{"formula": "rhombohedral NbRb3SeTe3", "sg": "No. 160", "case": "+2.4% equibiaxial strain in (0001)", "xc": "GW (G₀W₀@r2SCAN)", "calculated E_g (direct) [eV]": 2.740}
{"formula": "rhombohedral BiRbTe2", "sg": "No. 166", "xc": "B3LYP", "calculated E_g (direct) [eV]": 2.267}
{"formula": "BaTl2S2Se2", "sg": "Cccm", "xc": "DFT (PBEsol)", "calculated E_g (direct) [eV]": 1.251}
{"formula": "ilmenite magnesium metastannate", "xc": "HSE06 hybrid DFT", "calculated E_g (direct) [eV]": 4.824}
{"formula": "monoclinic CaSbO2Cl", "sg": "No. 11", "case": "-2% equibiaxial strain in (001)", "xc": "DD-r2SCANH+SOC", "calculated E_g (direct) [eV]": 6.036}
{"formula": "rhombohedral AlGa4BN6", "sg": "No. 146", "case": "P = 2 GPa", "xc": "DD-PBE0+SOC", "calculated E_g (direct) [eV]": 4.428}
{"formula": "trigonal ZnCd5S5Se", "sg": "No. 156", "xc": "r2SCAN meta-GGA", "calculated E_g (direct) [eV]": 1.616}
{"formula": "ZrSi2C3", "sg": "Imm2", "case": "-3% uniaxial strain along [010]", "xc": "HSE06 hybrid DFT", "calculated E_g (direct) [eV]": 1.260, "energy difference ΔE with respect to the unstrained lattice [meV/atom]": 7.513, "uniaxial stress (tension positive) [GPa]": -6.680}